Crystal & Space group & Method & Result & experiment \\
\hline
AgCa₂F₇ & P1̄ & r²SCAN & density 3.80 g/cm³; energy above competing phases 58 meV/atom; cohesive energy 4.29 eV/atom & - \\
GdFe(NH₂)₆ & P1̄ & r2SCAN+rVV10 & density 3.39 g/cm³; cohesive energy 3.72 eV/atom & - \\
K2PbCl6 & P21/c & r²SCAN & density 3.09 g/cm³; energy above competing phases -40 meV/atom; cohesive energy 2.90 eV/atom & - \\
K₃NaMnO₃I₂ & C2/m & r2SCAN+rVV10 & density 2.82 g/cm³; cohesive energy 3.65 eV/atom & - \\
Sb8Te3 & R-3m & GGA-PBE & density 6.28 g/cm³; energy above competing phases 2 meV/atom; cohesive energy 2.67 eV/atom; states at Fermi level 0.069 per eV per atom & - \\
SrNiGe & P63/mmc & r²SCAN & density 5.44 g/cm³; cohesive energy 3.90 eV/atom; states at Fermi level 1.04 per eV per atom & - \\
LiCoN & Pnma & r2SCAN+rVV10 & density 4.47 g/cm³; energy above competing phases 23 meV/atom; cohesive energy 4.08 eV/atom & - \\
La3Cd2I & P4/mmm & GGA-PBE & density 6.84 g/cm³; energy above competing phases 58 meV/atom; cohesive energy 3.11 eV/atom; states at Fermi level 1.01 per eV per atom & - \\
K₃NaAt₄ & Pm3̄m & r²SCAN & density 4.45 g/cm³; energy above competing phases 19 meV/atom & - \\
Li₂V(PO₄)F₂ & C2 & r2SCAN+U & density 3.34 g/cm³; energy above competing phases 11 meV/atom & - \\
RbSrBi & P6̄2m & r2SCAN+rVV10 & density 4.95 g/cm³; cohesive energy 2.56 eV/atom & - \\
Li₂AgIn & F4̄3m & r²SCAN & density 5.61 g/cm³; cohesive energy 2.42 eV/atom; states at Fermi level 0.31 per eV per atom & - \\
monopotassium sulfate & P4₁ & r²SCAN & density 2.08 g/cm³; energy above competing phases 19 meV/atom; cohesive energy 4.15 eV/atom & KHSO4 (mercallite, Pbca): density 2.322 g/cm³ \\
K₃Ni₂F₇ & I4/mmm & r²SCAN & density 3.64 g/cm³; energy above competing phases -1 meV/atom; cohesive energy 4.20 eV/atom & - \\
LiMnH2F6 & P1 & r2SCAN+rVV10 & density 2.90 g/cm³; energy above competing phases 63 meV/atom; cohesive energy 3.93 eV/atom & - \\
Na7Mn2Cl8F3 & Cmcm & r2SCAN+U & density 2.40 g/cm³; energy above competing phases 28 meV/atom & - \\